DFT results

Within PBEsol+DMFT, tetragonal FeCo4Pd3 in I4/mmm, tetragonal is found to have a largest lasting moment of a d shell in the paramagnet of 2.551 μB and a largest instantaneous moment of a d shell of 2.778 μB.

Within rev-vdW-DF2, rhombohedral TiPt2Se6 in R-3, rhombohedral is found to have a density of states within about 0.4 eV of the Fermi level of 0.577 states/eV per atom.

WPt2Co in Ama2 was studied in HSE06 (remark: doubtful: it includes the strain energy of another functional's geometry), where its energy of formation equals -0.20 eV/atom.

Within PET-OMat-S (machine-learned potential), Zr2V3W in R-3m is found to have a shear modulus (Hill average) of 22.90 GPa, a Young's modulus (Hill average) of 65.03 GPa, an elastic constant C11 of 158.7 GPa, an elastic constant C12 of 110.1 GPa, an elastic constant C13 of 123.1 GPa and an elastic constant C33 of 206.3 GPa.

Within r²SCAN+rVV10, NiAs-type titanium monoselenide in P63/mmc, hexagonal is found to have a density of states within about 0.4 eV of the Fermi level of 0.642 states/eV per atom.

Within PBEsol, orthorhombic W2IrRh in Pmma, orthorhombic (1/1 superlattice) is found to have an energy of formation of -0.25 eV/atom.

Within BEEF-vdW, tetragonal Ba2TaNbO6 in P4/mmm, tetragonal (1/1 superlattice) is found to have a density of states within about 0.4 eV of the Fermi level of 0.271 states/eV per atom.

Within PET-OMat-S (machine-learned potential), Sc4Mn2Fe2Si3Ge in Pm (2 + 2 superlattice) is found to have an energy of formation of -0.62 eV/atom.

Within HSE06, trigonal Mg2Ag3In in P-3m1, trigonal is found to have a calculated band gap of 0.00 eV.

Ca2PtRhSi2 in P-4m2 (1 + 1 superlattice) was studied in HSE06, where its calculated band gap equals 0.00 eV.

A freestanding sheet of Ga2TeSe was studied in r²SCAN+D3(BJ) (remark: doubtful), where its ionization energy equals 5.34 eV.

YSiGe in P6/mmm (2 + 2 superlattice) was studied in r²SCAN, where its volume equals 20.4 Å³/atom.